Computed values

* baddeleyite-type hafnium(IV) oxide, Ag at an interstitial site, net spin 0 μB at charge +1 and 1 μB at charge 0: DD-r2SCAN (remark: one charge is never the lowest (negative U)) generalised configuration coordinate offset ΔQ between the +1 and 0 charge states 2.72 amu^½ Å, maximum ionic displacement between the +1 and 0 charge states 0.15 Å